First-principles data

When the H interstitial (H_i) in rhombohedral antimony triiodide is calculated with r²SCAN+rVV10 with HSE06 band edges, the transition level above valence band (+1/-1) is 1.31 eV and the transition level below conduction band (+1/-1) is 1.30 eV.
When Cl on O's site in BaY2O4 (Pnma) (site 4c at 0.38 0.25 0.52) is calculated with HSE06, the transition level above valence band (+1/0) is 4.82 eV and the transition level below conduction band (+1/0) is 0.03 eV.
We ran HSE06 on a missing Bi atom (v_Bi) in As1 Bi1 Ir2 Ti2 (Pm) (Wyckoff site 1a, x = 0.49, y = 0, z = 0.01) and found that its transition level above valence band (+1/0) is 0.40 eV, its transition level below conduction band (+1/0) is 0.84 eV, its transition level above valence band (0/-1) is 0.57 eV, its transition level below conduction band (0/-1) is 0.67 eV, its transition level above valence band (-1/-2) is 0.86 eV and its transition level below conduction band (-1/-2) is 0.38 eV.
We ran HSE06 on a defect pair of the H interstitial and the H interstitial (H_i–H_i) in HfZrO4 (HZO) (Pc) (modeled as an ordered alloy) and found that its transition level above valence band (+2/0) is 3.80 eV, its transition level below conduction band (+2/0) is 1.78 eV, its transition level above valence band (0/-2) is 3.97 eV and its transition level below conduction band (0/-2) is 1.61 eV.
When a missing C atom (v_C) in C7 Y4 (P21/c) (4e site (0.21, 0.12, 0.95)) is calculated with HSE06, the transition level above valence band (+3/+2) is 0.28 eV and the transition level below conduction band (+3/+2) is 0.90 eV.
When a missing B atom (v_B) in B1 Rb1 S3 (P21/c) is calculated with r²SCAN with HSE06 band edges (remark: further charges may be stable), the transition level above valence band (+1/0) is 0.67 eV, the transition level below conduction band (+1/0) is 2.80 eV, the transition level above valence band (0/-1) is 1.03 eV, the transition level below conduction band (0/-1) is 2.44 eV, the transition level above valence band (-1/-2) is 2.45 eV and the transition level below conduction band (-1/-2) is 1.02 eV.
We ran r²SCAN with HSE06 band edges on Al substituting for Sn (Al_Sn) in O4 Sn1 Ti1 (I41md) and found that its transition level above valence band (0/-1) is 0.67 eV and its transition level below conduction band (0/-1) is 2.77 eV.
We ran HSE06 on a substitutional Bi impurity (Bi_C) in cubic diamond (carbon) and found that its transition level above valence band (+1/0) is 4.58 eV and its transition level below conduction band (+1/0) is 0.72 eV.
We ran HSE06 on N on O's site in Y3AlO6 (Cmc21) (site 4a at 0 0.45 0.71) and found that its transition level above valence band (+3/+2) is 0.88 eV, its transition level below conduction band (+3/+2) is 5.20 eV, its transition level above valence band (+2/+1) is 1.16 eV, its transition level below conduction band (+2/+1) is 4.91 eV, its transition level above valence band (+1/0) is 1.89 eV and its transition level below conduction band (+1/0) is 4.18 eV.
We ran r²SCAN+rVV10 with HSE06 band edges on F substituting for Se (F_Se) in Ag2 Cd1 Se2 Si1 Te2 (C2) (remark: further charges may be stable) and found that its transition level above valence band (+1/-1) is 1.23 eV and its transition level below conduction band (+1/-1) is 0.10 eV.
We ran DD-RSH-CAM on a missing O atom (v_O) in Sn2O(SO4) (tin(II) oxysulfate) (P-421c) (8e site (0.16, 0.72, 0.01)) (remark: further charges may be stable; From another starting structure this defect rearranged the whole cell, so a lower form exists, its energies are upper limits, and its levels may be wrong) and found that its transition level above valence band (+2/0) is 1.39 eV and its transition level below conduction band (+2/0) is 4.43 eV.
When the Te self-interstitial (Te_i) in La2O2Te (lanthanum oxytelluride) (I4/mmm) is calculated with DD-RSH-CAM, the transition level above valence band (+2/+1) is 0.82 eV, the transition level below conduction band (+2/+1) is 2.23 eV, the transition level above valence band (+1/0) is 0.85 eV and the transition level below conduction band (+1/0) is 2.20 eV.
We ran r²SCAN with HSE06 band edges on the O self-interstitial (O_i) in sillimanite (Al2SiO5) and found that its transition level above valence band (-1/-2) is 3.51 eV and its transition level below conduction band (-1/-2) is 3.56 eV.
When the Al self-interstitial (Al_i) in Al2 Cs3 Sb3 (P21/m) is calculated with r²SCAN+rVV10 with HSE06 band edges, the transition level above valence band (+2/+1) is 0.19 eV, the transition level below conduction band (+2/+1) is 1.07 eV, the transition level above valence band (+1/0) is 0.91 eV and the transition level below conduction band (+1/0) is 0.34 eV.
We ran HSE06 on F on O's site in LiNbO2 (R3m) (site 3a at 0 0 0.42) (remark: further charges may be stable) and found that its transition level above valence band (+1/0) is 1.39 eV, its transition level below conduction band (+1/0) is 1.06 eV, its transition level above valence band (0/-1) is 1.65 eV and its transition level below conduction band (0/-1) is 0.80 eV.
When Cl substituting for O (Cl_O) in Cd3SiO5 (tricadmium silicate) (P4/nmm) (Wyck. 2c, x/a = 0.25, y/b = 0.25, z/c = 0.89) is calculated with HSE06 (remark: further charges may be stable), the transition level above valence band (+1/0) is 2.50 eV and the transition level below conduction band (+1/0) is 0.02 eV.
When Al on Si's site in ZnBeSi2N4 (I-4) (site 2d at 0 0.5 0.75) is calculated with r²SCAN with HSE06 band edges (remark: further charges may be stable), the transition level above valence band (0/-1) is 0.89 eV and the transition level below conduction band (0/-1) is 3.89 eV.
When the O self-interstitial (O_i) in UO3 (uranium trioxide) (Pm-3m) is calculated with HSE06 (remark: The perfect crystal gains by a distortion that a defect or a carrier set off in another calculation, so it is probably unstable at 0 K, and these numbers are for the undistorted form), the transition level above valence band (+2/+1) is 0.63 eV, the transition level below conduction band (+2/+1) is 2.61 eV, the transition level above valence band (+1/0) is 1.24 eV, the transition level below conduction band (+1/0) is 2.00 eV, the transition level above valence band (0/-2) is 3.03 eV and the transition level below conduction band (0/-2) is 0.21 eV.
We ran HSE06 on interstitial H in LiN3 (C2/m) and found that its transition level above valence band (+1/0) is 2.17 eV, its transition level below conduction band (+1/0) is 2.85 eV, its transition level above valence band (0/-1) is 3.03 eV and its transition level below conduction band (0/-1) is 1.99 eV.
When a missing Cu atom (v_Cu) in Cu1 In3 P2 Te2 (P-4m2) is calculated with r²SCAN+rVV10 with HSE06 band edges, the transition level above valence band (0/-1) is 0.04 eV and the transition level below conduction band (0/-1) is 0.76 eV.
When Al substituting for Mg (Al_Mg) in Mg1 S4 Zn3 (I-42m) is calculated with HSE06, the transition level above valence band (+1/0) is 3.57 eV and the transition level below conduction band (+1/0) is 0.05 eV.
We ran r²SCAN with HSE06 band edges on the Cl self-interstitial (Cl_i) in Ag1 Bi1 Cl2 S1 (Cmcm) and found that its transition level above valence band (+1/-1) is 0.79 eV and its transition level below conduction band (+1/-1) is 1.17 eV.
We ran PBE0 on a defect pair of N substituting for O and the H interstitial (N_O–H_i) in rutile germanium dioxide (remark: N_O–H_i(+6) can rearrange into a lower defect; N_O–H_i(+6) may not be converged; N_O–H_i(+4) may not be converged; the host may rearrange around N_O–H_i(+6)) and found that its transition level above valence band (+6/+4) is 0.49 eV.
We ran DD-RSH-CAM on W substituting for Ta (W_Ta) in hexagonal perovskite Ba5Ta4O15 (Wyck. 2c, x/a = 0, y/b = 0, z/c = 0.31) (remark: further charges may be stable) and found that its transition level above valence band (+1/0) is 4.55 eV and its transition level below conduction band (+1/0) is 1.08 eV.
When vanadium substituting for La in rhombohedral lanthanum oxyfluoride is calculated with r²SCAN with HSE06 band edges, the transition level above valence band (0/-1) is 4.32 eV, the transition level below conduction band (0/-1) is 1.53 eV, the transition level above valence band (-1/-2) is 4.82 eV, the transition level below conduction band (-1/-2) is 1.03 eV, the transition level above valence band (-2/-3) is 5.40 eV and the transition level below conduction band (-2/-3) is 0.46 eV.
We ran r²SCAN with HSE06 band edges on Cl substituting for O (Cl_O) in F1 O3 Ta1 Zn1 (P-1) (Wyckoff position 2i (0.21, 0.38, 0.9)) and found that its transition level above valence band (+1/0) is 4.87 eV, its transition level below conduction band (+1/0) is 1.10 eV, its transition level above valence band (0/-1) is 5.78 eV and its transition level below conduction band (0/-1) is 0.19 eV.
When As substituting for Te (As_Te) in Pt1 Sn1 Te1 (Pca21) is calculated with HSE06, the transition level above valence band (0/-1) is 0.00 eV and the transition level below conduction band (0/-1) is 0.17 eV.
When Ti vacancy in TiSn9O20 (C2/m) is calculated with r²SCAN with HSE06 band edges, the transition level above valence band (+1/0) is 1.35 eV, the transition level below conduction band (+1/0) is 1.92 eV, the transition level above valence band (-3/-4) is 2.46 eV and the transition level below conduction band (-3/-4) is 0.81 eV.
We ran r²SCAN with HSE06 band edges on Br substituting for N (Br_N) in wurtzite gallium nitride (remark: further charges may be stable) and found that its transition level above valence band (+2/+1) is 3.09 eV, its transition level below conduction band (+2/+1) is 0.11 eV, its transition level above valence band (+1/0) is 3.17 eV and its transition level below conduction band (+1/0) is 0.03 eV.
When interstitial La in LaTmO3 (Pnma) is calculated with r²SCAN with HSE06 band edges (remark: further charges may be stable; 4f levels left out), the transition level above valence band (-1/-3) is 5.65 eV and the transition level below conduction band (-1/-3) is 0.80 eV.
We ran DD-RSH-CAM on a missing O atom (v_O) in anorthite (CAS2) (P-1) (Wyckoff position 2i (0.01, 0.07, 0.33)) (remark: further charges may be stable) and found that its transition level above valence band (+2/0) is 4.83 eV and its transition level below conduction band (+2/0) is 4.64 eV.
When Sn substituting for Te (Sn_Te) in O4 Se1 Te1 (Cc) is calculated with DD-RSH-CAM (remark: further charges may be stable), the transition level above valence band (0/-2) is 3.22 eV and the transition level below conduction band (0/-2) is 2.03 eV.